DFT results

According to r2SCAN, C incorporated on the O sublattice in rock-salt MgO (μ_tot(q = +1) = 3 μB, μ_tot(q = 0) = 2 μB) has a ΔQ in the one-dimensional configuration coordinate diagram (+1/0) of 1.35 amu^½ Å and a maximum displacement of any atom between the q = +1 and q = 0 geometries of 0.08 Å. At the LAK on r2SCAN geometries level, a Ga atom (bonded to 4 O; 2.90 Å from the defect) at an O vacancy holding one H (charge -1; as H on metal; the missing O was bonded to 1 In, 1 Ga and 2 Zn; nearest metals Zn at 1.9 Å, Zn at 2.0 Å, Ga at 2.0 Å, In at 2.2 Å and Zn at 2.8 Å) in amorphous In-Ga-Zn-O (In:Ga:Zn = 1:3:6) (remark: such values missed their lab check; a learned potential made the glass; it may ionize in a larger cell; metals trap two of the electrons, and in HSE06 such forms are almost never as stable as charge +1) shows a C_Q(⁷¹Ga) of 12.8 MHz. According to ωB97M-V/SMD//B3LYP-D4 with no outer waters, the aqueous conversion of [Fe(C3H2O4)(OH)(H2O)2]⁻ (trigonal bipyramidal, quintet, ligand bound by 2 carboxyl O) to [Fe(C3H2O4)(OH)(H2O)]⁻ (tetrahedral, quintet, ligand bound by 2 carboxyl O) (balanced by liquid water; ligand, in any protonation state: malonate) (remark: not checked against measurements) has a standard Gibbs energy change at 25 °C of 10.3 kJ mol⁻¹. According to r2SCAN ΔSCF on HSE06 geometries, an As atom (bonded to 1 H at 1.52 Å, 1 Ga at 2.50 Å and 1 In at 2.65 Å; bonded to the added H; 0.8 Å into the In0.5Ga0.5As from the interface) at a regular As-As bond with added 2 H (charge 0; 1.2 Å into the In0.5Ga0.5As from the interface) in a stack of Al2O3 on As-terminated In0.5Ga0.5As(001) (remark: atoms' shifts narrowly missed their lab check; one small model of the interface; the alloy is an ordered stand-in; atoms move off their sites) has a ΔE_B(As 3d) relative to the same atom in the defect-free system of 0.09 eV.